Computed values

[LDA] D022 TiAl3 (space group I4/mmm), (100) surface, 5.7 Å film: electron work function = 4.55 eV
[r²SCAN] CsPbI₂Br perovskite (space group P4/mmm, no. 123): mh* (harmonic average over directions) = 0.162 mₑ
[PBE] VGe₃ (space group Pm3̄n, no. 223), Si incorporated on the Ge sublattice, 1 in 24: electronic density of states near the Fermi level (within about 0.4 eV) = 0.632 states/eV per atom, spin polarization near the Fermi level = -11.59 %, total magnetization of the cell = 13.14 μ_B, highest spin moment of any atom = 1.473 μ_B
[PBEsol] NbFeB (space group P31m, no. 157), neutral Fe monovacancy, 27-atom cell: mean outward displacement of first-shell atoms from the defect site = -0.006 Å, maximum change in position of a host atom = 0.105 Å
[r²SCAN] (010) In₄P₃As surface (space group Cm, no. 8), 8.4 Å film: valence band maximum below the vacuum level = 5.53 eV
[BLYP] (100) Li₂Mg surface (space group Cmcm, no. 63), 9.8 Å film: surface energy = 0.47 J m⁻²
[PBEsol] Ga5AlN6 (space group P3m1), Ge substituting for N (site 1 of 6), 1 in 24: cell parameter a = 3.194 Å, length of lattice vector c = 15.73 Å, avg. dopant–NN distance (4 neighbors) = 2.239 Å, change in average atomic volume = 3.351 %
[r²SCAN] half-Heusler LaPtBi (space group F-43m), neutral B interstitial, 24-atom cell, from the pure elements: ΔEf = 3.43 eV
[LDA] AgP₂BiSe₆ (space group R3̄, no. 148), two-dimensional structure, 2 layers: valence band maximum below the vacuum level = 5.65 eV
[r²SCAN] (010) Zr₂NbCN₂ surface (space group Imm2, no. 44), 9.1 Å film: ⟨dNN⟩ = 2.175 Å, slab thickness d between the centres of the outermost atoms = 6.948 Å, min. internuclear distance = 2.045 Å
[LAK] (112̄0) In₅As₄Sb surface (space group R3m, no. 160), 8.7 Å film: E_vac − E_CBM = 3.82 eV
[PBE] HfTi2N3 (space group I4/mmm): cell parameter a = 3.089 Å, length of lattice vector c = 13.14 Å, volumetric mass density = 8.378 g/cm3, ⟨dNN⟩ = 2.107 Å, min. internuclear distance = 2.069 Å
[HSE06@PBE] Zn2PI (space group R3m), (11-20) surface, 4.0 Å film: calculated band gap = 3.51 eV
[r2SCAN+rVV10] (001) scheelite-type PbMoO₄ surface, 9.0 Å film: E_vac − E_CBM = 4.35 eV
[LDA] CdAlGaSe4 (space group I-4): ΔHf = -0.69 eV atom⁻¹
[PBE] (100) Cu₂NiSn surface (space group Ama2, no. 40), 4.3 Å film: calculated band gap = 0.00 eV
[LDA] (100) Ti₂IrNiSi₂ surface (space group Pmn2₁, no. 31), 5.6 Å film: calculated band gap = 0.00 eV
[LDA] YAlO3 (space group R-3c), (11-20) surface, 10.5 Å film: calculated minimum direct energy gap = 4.022 eV
[PBE+D3(BJ)] HfTaSe₄ (space group C2/m, no. 12), two-dimensional structure, 2 layers: ⟨dNN⟩ = 2.614 Å, separation of the outermost nuclei along the surface normal = 9.392 Å, mean layer spacing = 6.107 Å
[PBEsol] Te₄TiGeO₁₂ (space group P1̄, no. 2): average distance from Ti to its 6 nearest neighbors = 1.953 Å
[PBE] Hf3ZrO8 (space group Immm): lowest ω_opt(Γ) (< 0 if imaginary) = 69.33 cm⁻¹, ⟨ε∞⟩ = 4.756, n_avg (long-wavelength limit, mean over directions) = 2.181
[r²SCAN] NbWC₂ (space group P6̄m2, no. 187), neutral Nb monovacancy, 32-atom cell: mean outward displacement of first-shell atoms from the defect site = 0.012 Å, maximum change in position of a host atom = 0.158 Å
[PBE] (110) chalcopyrite ZnGeP₂ surface, 5.8 Å film: valence band maximum below the vacuum level = 5.41 eV
[HSE06@PBE] (112̄0) ferroelectric LiTaO₃ surface, 10.3 Å film: valence band maximum below the vacuum level = 8.01 eV
[r2SCAN+SOC] (100) Ag₂S surface (space group P4₃2₁2, no. 96), 4.5 Å film (remark: doubtful: it includes the strain energy of another functional's geometry): surface energy = 0.43 J m⁻²
[PET-OMat-S+D3(BJ) (machine-learned potential)] CsSrI₃ (space group P1, no. 1) (remark: doubtful): volume per atom = 51.9 Å³/atom
[PBE+D3] (112̄0) MgCdZn₂O₄ surface (space group P3m1, no. 156), 8.3 Å film: E_vac − E_CBM = 4.09 eV
[MACE-MPA-0+D3(BJ) (machine-learned potential)] GaSbSe₂Te (space group R3m, no. 160), two-dimensional structure, 1 layer: cleaving energy = 0.45 J m⁻²
[PET-MAD-S 1.6 (machine-learned potential)] IrPdGe (space group P31m, no. 157), As incorporated on the Ge sublattice (next to 3 Ir and 6 Pd), 1 in 9: energy of substitution = -0.03 eV
[PBE+D3(BJ)] (112̄0) Ga₂PAs surface (space group P3m1, no. 156), 3.9 Å film: surface energy = 0.70 J m⁻²
[r²SCAN] (112̄0) CdZnO₂ surface (space group P3m1, no. 156), 10.1 Å film: surface energy = 0.81 J m⁻²
[PBE] YGaSc₃InN₆ (space group Cm, no. 8) (remark: doubtful): electron effective mass = 0.41 mₑ